formula & space group & functional & result \\
\hline
TlPO3 & P-421c & DFT-HSE06 & smallest HSE06 direct gap between the first and second conduction bands near the band edge (up to 5 eV) 0.12 eV \\
VHg12Mg3Se16 & R3m, no. 160 & r2SCAN+rVV10 & cell volume per atom 28.2 Å3/atom \\
Co4Fe3Mn & Im-3m, no. 229 & DFT-r2SCAN & total magnetic moment per atom 2.36 μB per atom \\
IrMo3 & Pm-3n, no. 223 & DFT-r2SCAN & lowest antisite pair formation energy 0.47 eV \\